When hexagonal Mn₃Ge [No. 194] ((0001) in-plane biaxial strain of +1.6%) is calculated with PET-OMat-S (machine-learned potential) (remark: without LO-TO splitting), the highest zone-center phonon is 276 cm⁻¹.
When As₂S₃ [No. 31] is calculated with HSE06+D3(BJ) (remark: without LO-TO splitting), the highest zone-center phonon is 407 cm⁻¹.
When the Ir-Pd-Cu-Ga compound IrPdCuGa [No. 216] ((001) in-plane biaxial strain of -2%) is calculated with rev-vdW-DF2 (remark: without LO-TO splitting), the highest zone-center phonon is 217 cm⁻¹.
When K₂NaLiZn₂Se₄ [No. 21] (with the lattice vectors of K₂NaLiZn₂Te₄) is calculated with r2SCAN meta-GGA (remark: without LO-TO splitting), the highest zone-center phonon is 348 cm⁻¹.